Calculated properties

1. ordered Mg0.2Cd0.2Zn0.6Se (space group R3m), constrained to the MgCdZn3S5 lattice: PBEsol mean electronic relative permittivity 6.761, long-wavelength refractive index (mean over directions) 2.600
2. ordered AuAlS1.5Se0.5 (space group C2), constrained to the Ag2Al2S3Se lattice: PBEsol mean electronic relative permittivity 7.885, long-wavelength refractive index (mean over directions) 2.808
3. BAl2N3 (space group Cc), +1% biaxial strain in the (100) plane: r2SCAN+D4 mean electronic relative permittivity 4.505, long-wavelength refractive index (mean over directions) 2.123
4. In3ScSe6 (space group R3): PBEsol (remark: doubtful) mean electronic relative permittivity 12.68, long-wavelength refractive index (mean over directions) 3.561